Computed values

PBE0-1/3+SOC predicts that Mg2CdZn2Se5 (I-4m2) has a theoretical smallest valence-to-conduction band gap at the same k-point of 3.538 eV.

GGA-PBEsol gives Sn2PtS4Se2 (C2/m) a theoretical smallest valence-to-conduction band gap at the same k-point of 1.082 eV.